Q: What does r²SCAN give for Dy5Ni2In4 (Pbam)?
A: The bulk modulus K is 73 GPa.

Task: estimate the r²SCAN result for SrCu(SeO3)2 (C2/c).
Answer: bulk modulus K 50 GPa

Q: What does r²SCAN give for Y3RhPt2Zn2Sn (Amm2)?
A: The bulk modulus K is 111 GPa.

Task: estimate the r²SCAN result for Ti3V3Ir2 (R32).
Answer: bulk modulus K 195 GPa